{"formula": "MgHgO2", "sg": "P3m1", "xc": "MACE-MPA-0 (machine-learned potential)", "bulk modulus [GPa]": 84}
{"formula": "W4CoAl7", "sg": "Imm2", "xc": "MACE-MPA-0 (machine-learned potential)", "bulk modulus [GPa]": 152}